Simulation summary

According to PET-OMat-S (machine-learned potential), BiHf₅N₄ in C2/m (remark: without LO-TO splitting) has a top zone-centre optical mode of 655 1/cm.
At the SevenNet-0 (machine-learned potential) level, Cd₅CrNi₂O₈ in P4/mmm (remark: without LO-TO splitting) shows a top zone-centre optical mode of 457 1/cm.
According to PBEsol, cubic antiperovskite Ba₃SnO (-1.5% [001] uniaxial strain) (remark: without LO-TO splitting) has a top zone-centre optical mode of 192 1/cm.
According to MACE-MPA-0 (machine-learned potential), LaAlTa2O8 in P2 (remark: without LO-TO splitting) has a top zone-centre optical mode of 810 1/cm.
At the PET-OMat-S (machine-learned potential) level, Mo3Re5 in P4/mmm (remark: without LO-TO splitting) shows a top zone-centre optical mode of 168 1/cm.
According to PET-OMAD-S (machine-learned potential), SbTaO₄ in Cmc2₁ (remark: without LO-TO splitting) has a top zone-centre optical mode of 878 1/cm.
According to PBEsol, La2InGaC2O2 in P3m1 (remark: without LO-TO splitting) has a top zone-centre optical mode of 584 1/cm.
At the HSE06 level, GdBi2O4Cl in P4/mmm (remark: without LO-TO splitting) shows a top zone-centre optical mode of 550 1/cm.
According to PET-OMat-S (machine-learned potential), CaRuN₃ in Cmcm (remark: without LO-TO splitting) has a top zone-centre optical mode of 1483 1/cm.
At the PET-OMat-S (machine-learned potential) level, Sr₂NCl in R3̄m (cell parameters taken from Ca₂NCl) (remark: without LO-TO splitting) shows a top zone-centre optical mode of 439 1/cm.
At the r2SCAN level, UNi5 in F-43m (+4.5% biaxial strain in the (111) plane, other dimensions held) (remark: without LO-TO splitting) shows a top zone-centre optical mode of 346 1/cm.
According to PBEsol, In₂Ti₂O₇ in C2/m (remark: without LO-TO splitting) has a top zone-centre optical mode of 865 1/cm.